Simulation summary

1. O(2×2)/Ru(0001) surface with hcp-site O at 1/4 ML coverage, surface Ru atom (bonded to 9 Ru, and to Cl of the adsorbate; 1.2 Å below the adsorbate-free surface's top heavy atom; one of 3 alike) beside reacted SiHCl3 (split into Cl2Si (on O and Ru), H (on Ru) and Cl (on Ru)), coverage 0.99 per nm²: RPBE ΔSCF on r2SCAN+rVV10 geometries (remark: its lab check passed, but had no case like this; other products may be lower) BE(Ru 3d5/2) relative to the Fermi edge with single-line experimental calibration 279.75 eV, Ru 3d5/2 chemical shift referenced to the substrate's own Ru 3d5/2 line -0.25 eV
2. bare RuAl(110), surface Ru atom (bonded to 6 Al and 4 Ru, and to C and O of the adsorbate; 0.1 Å above the adsorbate-free surface's top heavy atom) beside reacted HCOOH (split into CHO2 (on Al and Ru) and H (on Ru)), coverage 1.00 per nm²: RPBE ΔSCF on r2SCAN+rVV10 geometries (remark: its lab check passed, but had no case like this; its calibration, in a metal, may not carry over; other products may be lower) BE(Ru 3d5/2) relative to the Fermi edge with single-line experimental calibration 278.77 eV